Co7V3 [C2/m, No. 12], under biaxial strain of +1% in the (100) plane | MEAM (force field) | total energy per atom referenced to zero strain 1.837 meV per atom | average in-plane stress (σxx + σyy)/2 (tensile > 0) 2.611 GPa